Computed values

| crystal | case | method | remark | quadrupole coupling C_Q of ²H [MHz] | field-gradient asymmetry η |
|---|---|---|---|---|---|
| melt-quenched amorphous InGaZnO4 (quench rate 3 K/ps) | H atom (of a hydroxyl; nearest O at 0.983 and 1.77 Å; its O has Zn at 1.96 Å (which has 4 O), In at 2.17 Å (6 O)) at interstitial H (charge +1; as a hydroxyl; nearest metals Zn at 2.3 Å, Ga at 2.4 Å, In at 2.5 Å, In at 2.8 Å and Zn at 3.0 Å) | LAK on r²SCAN geometries | such values missed their lab check, which had only other elements; a learned potential made the glass; includes a lasting rearrangement of the glass | 0.232 | 0.07 |